We ran rev-vdW-DF2 on S in place of one Al atom 5.3 Å below the Al-terminated Al3Ta(110) surface and found that its Δz of S from the topmost clean-surface atoms (positive outward) is -5.32 Å, its S displacement from the ideal lattice site is 0.01 Å, its minimum S–Al interatomic distance is 2.74 Å, its minimum S–Ta interatomic distance is 2.79 Å, its Bader charge on S is -1.24 e and its maximum atomic displacement d_max in the host is 0.09 Å. We ran rev-vdW-DF2 on S substituting for one Cu atom at a depth of 4.1 Å in Cu(111) and found that its Δz of S from the topmost clean-surface atoms (positive outward) is -4.21 Å, its S displacement from the ideal lattice site is 0.06 Å, its minimum S–Cu interatomic distance is 2.53 Å, its Bader charge on S is -0.63 e and its maximum atomic displacement d_max in the host is 0.03 Å. When subsurface interstitial S under the Al/Sc-terminated Al3Sc(111) surface (1.1 S atoms/nm², most stable site up to 2.15 Å deep) is calculated with rev-vdW-DF2 (remark: metastable, as a structure with a displaced host atom lies over 1 eV lower), the Δz of S from the topmost clean-surface atoms (positive outward) is -1.02 Å, the minimum S–Sc interatomic distance is 2.34 Å, the minimum S–Al interatomic distance is 2.40 Å and the Bader charge on S is -1.96 e. When S in place of one Nb atom in the top plane of the Nb(110) surface (S relaxes off the site) is calculated with rev-vdW-DF2, the Δz of S from the topmost clean-surface atoms (positive outward) is 0.54 Å, the S displacement from the ideal lattice site is 1.21 Å, the minimum S–Nb interatomic distance is 2.51 Å, the Bader charge on S is -1.11 e and the maximum atomic displacement d_max in the host is 0.26 Å. When atomic sulfur incorporated interstitially just below the (0001)-oriented Ru surface (1.7 S/nm², most stable site at a depth of 2.15–4.3 Å) is calculated with rev-vdW-DF2 (remark: metastable, as a structure with a displaced host atom lies lower), the Δz of S from the topmost clean-surface atoms (positive outward) is -2.98 Å, the minimum S–Ru interatomic distance is 2.13 Å and the Bader charge on S is -0.42 e. We ran rev-vdW-DF2 on an adatom of sulfur on the RuAl(100) surface terminated by aluminum atoms (S coverage 1.4 atoms/nm², lowest-energy site) and found that its Δz of S from the topmost clean-surface atoms (positive outward) is 1.44 Å, its minimum S–Al interatomic distance is 2.53 Å, its minimum S–Ru interatomic distance is 2.76 Å and its Bader charge on S is -1.41 e. When S in place of one Si atom 1.4 Å below the Si-terminated MnP-type RhSi(011) surface (axes b < a < c, S relaxes off the site) is calculated with rev-vdW-DF2, the Δz of S from the topmost clean-surface atoms (positive outward) is 0.34 Å, the S displacement from the ideal lattice site is 1.72 Å, the minimum S–Si interatomic distance is 2.38 Å, the minimum S–Rh interatomic distance is 2.40 Å, the Bader charge on S is -0.56 e and the maximum atomic displacement d_max in the host is 0.97 Å. We ran rev-vdW-DF2 on atomic sulfur incorporated interstitially just below the (111)-oriented Ir surface (1.7 S atoms/nm², lowest-energy site within 2.15 Å below the surface) (remark: metastable, as a structure with a displaced host atom lies lower) and found that its Δz of S from the topmost clean-surface atoms (positive outward) is 0.08 Å, its minimum S–Ir interatomic distance is 2.14 Å and its Bader charge on S is -0.16 e. We ran rev-vdW-DF2 on S in place of one Pt atom 4.0 Å below the Si-terminated PtSi(011) surface (axes b < a < c) and found that its Δz of S from the topmost clean-surface atoms (positive outward) is -4.08 Å, its S displacement from the ideal lattice site is 0.67 Å, its minimum S–Si interatomic distance is 2.24 Å, its minimum S–Pt interatomic distance is 2.46 Å, its Bader charge on S is -1.08 e and its maximum atomic displacement d_max in the host is 0.28 Å.